Computed values

a (11-20)-oriented HfNb2VC4 surface (R3m) (film 6.3 angstroms in thickness) was studied in DFT-PBE, where its mean nearest-neighbor separation equals 2.070 Å, its slab thickness d between the centres of the outermost atoms equals 4.821 Å and its shortest interatomic distance equals 1.924 Å. The point defect V_W⁰ in ordered W0.5Mo0.5Te2 (P-6m2) (24-atom simulation cell, with respect to the elemental phases) was studied in DFT (LDA) (remark: doubtful: it includes the strain energy of another functional's geometry), where its E_form equals 2.32 eV. The (11-20) surface of GaAl4P5 (R3m) (3.9 Å film) was studied in PBE+D4, where its E_vac − E_CBM equals 3.96 eV. Cd substituting for Co in Li2CoNiO4 (Imma) (1 in 4) was studied in DFT-PBEsol, where its DOS within ~0.4 eV of EF equals 0.316 states/eV per atom, its spin polarization P close to the Fermi level equals 52.92 %, its total spin moment ms of the cell equals 3.004 μB and its largest on-site spin moment equals 0.579 μB. Within DFT-PBEsol, the (11-20) surface of SnCdTe2 (R-3m) (6.5 Å film) is found to have an E_vac − EF of 4.58 eV. a (100)-oriented BaZnAsF surface (P4/nmm) (film 8.4 angstroms in thickness) was studied in DFT-PBEsol, where its calculated electronic band gap equals 0.95 eV. Within DFT-PBEsol, the point defect V_Hf⁰ in HfRu (Cmmm) (-2% biaxial (110) strain, 32-atom supercell, Ru-rich conditions) is found to have an E_form of 2.50 eV. a (11-20)-oriented CoAg surface (P-6m2) (film 9.3 angstroms in thickness) was studied in DFT-PBEsol, where its E_vac − EF equals 4.35 eV.